DFT results

compound  symmetry  functional  result
CdO3Sn  R32, no. 155  PBE  mean atomic volume 14 Å³/atom
Mg2Cd2TeSe3  R3m  PBEsol  lowest optical phonon frequency at Γ (imaginary shown as negative) 26.52 cm⁻¹